interstitial oxygen close to the interface of o-Hf₀.₅Zr₀.₅O₂(100) with amorphous SiO₂, 0.4 Å into the orthorhombic Hf0.5Zr0.5O2 from interface 1, bonded to 1 Hf + 2 O at charge +2, bonded to 1 Hf + 1 Si + 1 Zr at charge -2 by TASK (remark: one site in one model; shallow levels aren't counted; the defect moves or rebonds away from this site; its depth differs with its charge) → stable charge state with the Fermi level at the VBM of orthorhombic Hf₀.₅Zr₀.₅O₂ 2 e, equilibrium defect charge state for E_F at the orthorhombic Hf₀.₅Zr₀.₅O₂ CBM -2 e